DFT results

Calculations on ordered MgHf0.5Zr0.5N2 in P2/m, #10 (+1% biaxial strain in the (001) plane) with PET-OMAD-S+D3(BJ) (machine-learned potential) yield a total energy per atom referenced to zero strain of 2.989 meV atom⁻¹ and an average in-plane normal stress (+ tensile, − compressive) of 4.333 GPa.